film of bcc Cs(110) on trigonal La2O2S(01-11) | r2SCAN+rVV10 | minimum interfacial distance 3.10 Å | interface dipole 0.197 eV
Pnnm OsAs2(010) on P2/c YTaO4(001) | r2SCAN+rVV10 with HSE06 band edges | valence band lineup (OsAs2 measured from YTaO4) 3.26 eV | conduction band lineup (OsAs2 measured from YTaO4) -1.12 eV
film of rhombohedral TlBiTe2(10-14) on tetragonal CdZnTe2(100) [zincblende (110)] | r2SCAN+rVV10 | work of separation per unit area 0.469 J/m^2 | minimum interfacial distance 2.90 Å | interface dipole -0.499 eV
rock-salt YBi in Fm-3m | r2SCAN+rVV10 | volumetric mass density 7.94 g/cm³ | energy relative to competing phases -265 meV/atom | cohesion energy 4.59 eV/atom | electronic DOS g(E_F) 0.11 per eV per atom
film of cubic YB6(111) on hexagonal Hf(0001) | r2SCAN+rVV10 | work of separation per unit area 3.39 J/m^2 | minimum interfacial distance 2.30 Å | contact potential difference -0.359 eV
Fm-3m Al(110) on Pca21 CoAsS(100), fit 4 | r2SCAN+rVV10 with HSE06 band edges (remark: this method failed a lab check: a barrier's change between two metals on one substrate) | n-type Schottky barrier 0.784 eV | p-type Schottky barrier 1.00 eV
film of 1T'-MoTe2(001) on enargite Cu3AsS4(010) | r2SCAN+rVV10 (remark: this method failed a lab check: work of separation) | work of separation per unit area 0.473 J/m^2
film of tetragonal Sr2ZnN2(001) on tetragonal SnO(001) | r2SCAN+rVV10 | work of separation per unit area 0.492 J/m^2 | minimum interfacial distance 3.63 Å | interface dipole -2.25 eV
film of cubic Rb2O(110) on orthorhombic Sb2Se3(100), lattice match 2 | r2SCAN+rVV10 | work of separation per unit area 0.778 J/m^2 | minimum interfacial distance 1.91 Å | interface dipole -1.82 eV
fcc Pt(111) contact to HfO2(011) [Pbca] | r2SCAN+rVV10 with HSE06 band edges (remark: this method failed a lab check: a barrier's change between two metals on one substrate) | n-type Schottky barrier 3.36 eV | p-type Schottky barrier 2.65 eV [experiment: Pt on HfO2: Schottky barrier for electrons 3.3 eV (film, from band gap minus valence band offset, XPS), Schottky barrier for holes 2.8 eV (film, valence band top relative to Pt Fermi level, XPS)]
film of cubic Lu2O3(100) on layered antiperovskite Na4OI2(001) | r2SCAN+rVV10 | work of separation per unit area 0.588 J/m^2 | minimum interfacial distance 2.14 Å | interface dipole 0.961 eV
film of hexagonal WSe2(0001) on tetragonal CsAgO(101) | r2SCAN+rVV10 | work of separation per unit area 0.180 J/m^2 | minimum interfacial distance 3.46 Å | interface dipole 1.32 eV
film of hexagonal Zr(10-10) on hexagonal MnTe(10-12) | r2SCAN+rVV10 | minimum interfacial distance 2.71 Å | interface dipole -0.344 eV
film of fcc Cu(100) on chalcopyrite AgInTe2(110) | r2SCAN+rVV10 | minimum interfacial distance 2.60 Å | interface dipole 0.188 eV
film of hexagonal LiPd(10-10) on orthorhombic Ba2ZnAs2(010), lattice match 3 | r2SCAN+rVV10 | minimum interfacial distance 2.56 Å | interface dipole 2.34 eV
Fm-3m Au(111) on Fd-3m Si(111), fit 2 | r2SCAN+rVV10 with HSE06 band edges (remark: this method failed a lab check: a barrier's change between two metals on one substrate) | n-type Schottky barrier 0.765 eV | p-type Schottky barrier 0.351 eV [experiment: Au on Si: Schottky barrier for electrons 0.8 eV (n-type, typical value), Schottky barrier for holes 0.34 eV (p-type)]
film of cubic LiBr(100) on cubic SrZrO3(100) | r2SCAN+rVV10 | work of separation per unit area 0.837 J/m^2 | minimum interfacial distance 1.82 Å | interface dipole 2.08 eV
film of cubic ScPt3(110) on c-BN(110), lattice match 2 | r2SCAN+rVV10 (remark: this method failed a lab check: work of separation) | work of separation per unit area 1.80 J/m^2
fcc Rh(110) contact to orthorhombic CaTiO3(100) | r2SCAN+rVV10 with HSE06 band edges (remark: this method failed a lab check: a barrier's change between two metals on one substrate) | n-type Schottky barrier 0.483 eV | p-type Schottky barrier 3.44 eV
PtTeS on PtSe2 | HSE06 with r2SCAN's spin-orbit shift | theoretical E_g(PtSe2) 1.74 eV | theoretical E_g(PtTeS) 1.23 eV
P4/mmm SrNb4O6(001) on Fm-3m Cu(100) | r2SCAN+rVV10 | work of separation per unit area 1.44 J/m^2 | minimum interfacial distance 3.05 Å | contact potential difference -2.17 eV
BiOCl on WSeS | r2SCAN+rVV10 with HSE06 band edges | conduction band lineup (BiOCl measured from WSeS) -0.670 eV
film of hexagonal Co(0001) on trigonal MgBr2(0001) | r2SCAN+rVV10 (remark: this method failed a lab check: work of separation) | work of separation per unit area 0.308 J/m^2
hexagonal Pt2Si3(10-10) contact to tetragonal SrHBr(001) | r2SCAN+rVV10 with HSE06 band edges (remark: this method failed a lab check: a barrier's change between two metals on one substrate) | n-type Schottky barrier 2.27 eV | p-type Schottky barrier 2.50 eV
film of orthorhombic OsP2(001) on orthorhombic Ta3N5(001) | r2SCAN+rVV10 | work of separation per unit area 2.39 J/m^2 | minimum interfacial distance 1.74 Å | interface dipole 1.72 eV
hexagonal MoTe2(0001)/cubic CdTe(110) interface, lattice match 3 | r2SCAN+rVV10 with HSE06 band edges | valence band lineup (MoTe2 measured from CdTe) 0.322 eV | conduction band lineup (MoTe2 measured from CdTe) 0.239 eV [experiment: the interface of MoTe2 with CdTe: valence band offset 0.03 eV (MoTe2's edge is the higher, CdTe(111) film on MoTe2(0001), photoemission)]
Fm-3m Be2C(111) on R-3m NaInSe2(01-12) | r2SCAN+rVV10 | work of separation per unit area 0.402 J/m^2 | minimum interfacial distance 2.36 Å | interface dipole -1.11 eV
film of monoclinic ScAl3N4(010) [wurtzite (11-20)] on orthorhombic Ta3N5(110) | r2SCAN+rVV10 | work of separation per unit area 2.01 J/m^2 | minimum interfacial distance 1.98 Å | interface dipole -0.610 eV
Pm-3m MgPd(100) on Fm-3m Cu(100), fit 4 | r2SCAN+rVV10 | work of separation per unit area 3.04 J/m^2 | minimum interfacial distance 2.37 Å | contact potential difference -0.174 eV
monoclinic Y2S3(10-1)/orthorhombic Rb2S3(110) interface | r2SCAN+rVV10 with HSE06 band edges | valence band lineup (Y2S3 measured from Rb2S3) -0.466 eV | conduction band lineup (Y2S3 measured from Rb2S3) -0.519 eV
orthorhombic Ag2BaSnSe4(001)/scheelite CaWO4(001) interface | r2SCAN+rVV10 with HSE06 band edges | valence band lineup (Ag2BaSnSe4 measured from CaWO4) 3.86 eV | conduction band lineup (Ag2BaSnSe4 measured from CaWO4) -0.850 eV
AlAs–InP heterointerface, coherently strained to (001)-oriented In0.48Ga0.52As | HSE06+SOC | conduction band lineup (InP measured from AlAs) -0.318 eV | valence band lineup (AlAs measured from InP) 0.0316 eV | theoretical E_g(AlAs) 1.68 eV | theoretical E_g(InP) 1.39 eV